Simulation summary

HSE06 hybrid DFT gives a complex of a H interstitial defect and a Sc-for-Hf substitution in monoclinic hafnium oxide [P2_1/c, No. 14] (charge -1, spin 1/2, about C1 symmetry, nucleus: H with 1 O at 0.99 Å, 1 Hf at 2.35 Å and 1 Sc at 2.38 Å, part of the defect, 2.35 Å from the atom with the most spin) (remark: this charge is never the stable one) a ¹H HFC Axx (principal value of smallest magnitude) of 11.4 MHz, an intermediate-magnitude principal value of the ¹H hyperfine tensor of -18.8 MHz and a largest-magnitude principal value of the ¹H hyperfine tensor of -28.6 MHz.
HSE06 hybrid DFT gives a complex of a H interstitial defect and a Li-for-Al substitution in wurtzite aluminum nitride (charge +1, spin 1, about Cs symmetry, nucleus: H with 1 N at 1.02 Å and 1 Li at 1.91 Å, part of the defect, 2.75 Å from the atom with the most spin) (remark: the ground state is unsure) a ¹H HFC Axx (principal value of smallest magnitude) of 1.14 MHz, an intermediate-magnitude principal value of the ¹H hyperfine tensor of -1.67 MHz and a largest-magnitude principal value of the ¹H hyperfine tensor of 4.66 MHz.
HSE06 hybrid DFT gives a complex of a H interstitial defect and a Si antisite on the Hf site in hafnon (hafnium silicate) (charge 0, spin 1/2, about C1 symmetry, nucleus: H with 1 O at 0.98 Å, part of the defect, 2.31 Å from the atom with the most spin) (remark: this charge is never the stable one) a ¹H HFC Axx (principal value of smallest magnitude) of 15.7 MHz, an intermediate-magnitude principal value of the ¹H hyperfine tensor of -18.5 MHz and a largest-magnitude principal value of the ¹H hyperfine tensor of -26.2 MHz.